Computed values

[DFT (PBEsol)] VRu₂Zn (P4/mmm, #123), -1.5% [110] uniaxial strain: density of states within about 0.2 eV of the Fermi energy = 0.670 states/eV per atom, average band velocity magnitude at E_F = 3.583 10⁵ m/s, strain energy per atom = 2.675 meV atom⁻¹, uniaxial normal stress (compression negative) = -4.323 GPa
[r²SCAN+SOC] YCuSn (P63mc), on the lattice of YAuSn: density of states within about 0.2 eV of the Fermi energy = 0.135 states/eV per atom
[OFR2] MnNi₅ (Cmmm, #65), at the lattice parameters of TaNi₅: density of states within about 0.2 eV of the Fermi energy = 0.864 states/eV per atom, spin polarization near E_F = -52.45 %, highest spin magnetic moment among all atomic sites = 3.510 μB
[MVS] Ca₂Mg₂Au₄AlGa (C222, #21), -1.5% (010) biaxial strain (remark: doubtful): density of states within about 0.2 eV of the Fermi energy = 0.392 states/eV per atom
[HSE06 hybrid DFT] Y2Sc2Ge2N (I4/mmm): density of states within about 0.2 eV of the Fermi energy = 0.584 states/eV per atom
[r²SCAN+rVV10] NbHgI₄ (C2/m, #12): density of states within about 0.2 eV of the Fermi energy = 0.442 states/eV per atom
[DFT (PBEsol)] HgCu₄ (I4/m, #87), +2% [110] uniaxial strain: density of states within about 0.2 eV of the Fermi energy = 0.287 states/eV per atom, strain energy per atom = 1.147 meV atom⁻¹, uniaxial normal stress (compression negative) = 1.439 GPa
[DFT (PBEsol)] Ru₂CuAl₃ (Cmmm, #65): density of states within about 0.2 eV of the Fermi energy = 0.316 states/eV per atom, G_Hill = 103.8 GPa, E_VRH = 262.8 GPa, ν_H = 0.267, longitudinal sound velocity v_l (polycrystalline) = 6.660 km/s, aggregate shear-wave velocity V_S = 3.756 km/s
[r²SCAN+D4] Au₄Al₃ (I4/mmm, #139), shear strain of +3.6% between the [110] and [001] directions: density of states within about 0.2 eV of the Fermi energy = 0.145 states/eV per atom
[DFT (PBEsol)] SrYAg₂ (P4/mmm, #123), at the lattice parameters of SrCaAg₂ (remark: doubtful: the average over energy may be far from the value at the Fermi level itself, and can even change the other way): density of states within about 0.2 eV of the Fermi energy = 0.847 states/eV per atom
[optB86b-vdW] ScZrCdZn (P4mm, #99): density of states within about 0.2 eV of the Fermi energy = 0.895 states/eV per atom, average band velocity magnitude at E_F = 2.065 10⁵ m/s
[rVV10] Hf2V2CN3 (Pmm2): density of states within about 0.2 eV of the Fermi energy = 0.668 states/eV per atom, spin polarization near E_F = 15.33 %, highest spin magnetic moment among all atomic sites = 0.412 μB
[HSEsol] Hf₂Si (I4/mcm, #140), -1.2% (001) biaxial strain: density of states within about 0.2 eV of the Fermi energy = 0.333 states/eV per atom, strain energy per atom = 5.133 meV atom⁻¹, average in-plane stress (tensile positive) = -3.809 GPa
[HSE06 hybrid DFT] Zr₂TiAu (P4/mmm, #123): density of states within about 0.2 eV of the Fermi energy = 0.630 states/eV per atom, average band velocity magnitude at E_F = 2.995 10⁵ m/s
[r2SCAN meta-GGA] Hf₂CrMn₃ (R-3m, #166), [1-100] axis strained by +1.5%, remaining dimensions unchanged (remark: doubtful): density of states within about 0.2 eV of the Fermi energy = 0.647 states/eV per atom, spin polarization near E_F = 0.83 %, highest spin magnetic moment among all atomic sites = 2.841 μB, strain energy per atom = 2.498 meV atom⁻¹, uniaxial normal stress (compression negative) = 3.146 GPa
[AM05] HfAu (P4/mmm, #123): density of states within about 0.2 eV of the Fermi energy = 0.986 states/eV per atom, average band velocity magnitude at E_F = 5.548 10⁵ m/s, direction-averaged Drude plasma frequency = 7.160 eV, intraband plasma frequency ω_p (E ∥ ab) = 7.578 eV, ħω_p,c = 6.239 eV, orientationally averaged ρλ figure of merit = 6.236 10⁻¹⁶ Ω m²
[AM05] Zr₄AlAsN₂ (P-6m2, #187), at the lattice parameters of Ti₄AlAsN₂: density of states within about 0.2 eV of the Fermi energy = 0.315 states/eV per atom
[r²SCAN+SOC] TiCuAg (I4mm, #107): density of states within about 0.2 eV of the Fermi energy = 0.397 states/eV per atom, highest spin magnetic moment among all atomic sites = 0.491 μB, maximum magnitude of the site-projected orbital moment = 0.003 μB
[HSE06 hybrid DFT] CaRu₂Zn₂B (P4/mmm, #123): density of states within about 0.2 eV of the Fermi energy = 0.389 states/eV per atom, G_Hill = 52.79 GPa, E_VRH = 137.4 GPa, c11 = 300.6 GPa, c12 = 46.50 GPa, c13 = 51.94 GPa
[HSE12s] LaTiC (Pmmn, #59): density of states within about 0.2 eV of the Fermi energy = 0.860 states/eV per atom
[r²SCAN+SOC] Ti2Ni (I4/mcm), on the lattice of Hf2Ni: density of states within about 0.2 eV of the Fermi energy = 1.741 states/eV per atom
[HSE06 hybrid DFT] HfCrPt₄ (Pmmm, #47), at the lattice parameters of HfMoPt₄: density of states within about 0.2 eV of the Fermi energy = 0.427 states/eV per atom, spin polarization near E_F = 9.02 %, highest spin magnetic moment among all atomic sites = 3.598 μB
[TM] MgRuIrSn (F-43m, #216): density of states within about 0.2 eV of the Fermi energy = 0.344 states/eV per atom, average band velocity magnitude at E_F = 7.366 10⁵ m/s
[TASK] MgAg₃ (P6₃/mmc, #194): density of states within about 0.2 eV of the Fermi energy = 0.226 states/eV per atom
[TM] YZrBi (I4/mmm, #139), at the lattice parameters of ScZrBi: density of states within about 0.2 eV of the Fermi energy = 0.851 states/eV per atom
[HSE06 hybrid DFT] BaAg₂AlS₄ (I222, #23): density of states within about 0.2 eV of the Fermi energy = 0.309 states/eV per atom
[DFT (PBEsol)] Sn₃Ge₆Si (R3m, #160): density of states within about 0.2 eV of the Fermi energy = 0.063 states/eV per atom
[rev-vdW-DF2] SrAg₂Zn (R-3m, #166): density of states within about 0.2 eV of the Fermi energy = 0.422 states/eV per atom, average band velocity magnitude at E_F = 8.068 10⁵ m/s
[r²SCAN+SOC] Cu2PtNiAl2 (P4mm): density of states within about 0.2 eV of the Fermi energy = 0.383 states/eV per atom
[DFT-LDA] SrNiSiN (P4/nmm, #129): density of states within about 0.2 eV of the Fermi energy = 0.366 states/eV per atom
[r2SCAN meta-GGA] WMoSi₂C₄ (P3m1, #156), +1% [0001] uniaxial strain: density of states within about 0.2 eV of the Fermi energy = 0.385 states/eV per atom, strain energy per atom = 1.519 meV atom⁻¹, uniaxial normal stress (compression negative) = 4.197 GPa
[r²SCAN+rVV10] In₂CoNiSb₂ (R3m, #160), (10-10) in-plane biaxial strain of +1%, no out-of-plane cell relaxation: density of states within about 0.2 eV of the Fermi energy = 0.306 states/eV per atom, strain energy per atom = 2.843 meV atom⁻¹, average in-plane stress (tensile positive) = 2.240 GPa